Q: What does rev-vdW-DF2 give for cyclo[CH2CH2CH2CH2CH] adsorbed on Mo/N-terminated β-Mo2N(001)?
A: The shortest C-Mo distance (adsorbate C, surface Mo) is 2.24 Å, the shortest H-Mo distance (adsorbate H, surface Mo) is 2.06 Å, the longest C-C bond length in the adsorbate is 1.55 Å and the internal C-H bond length of the adsorbate is 1.14 Å.

Task: estimate the rev-vdW-DF2 result for adsorbed C2H2 on bare Mo(110) (adsorbed without dissociation, 0.89/nm²).
Answer: shortest adsorbate–surface C–Mo distance 2.16 Å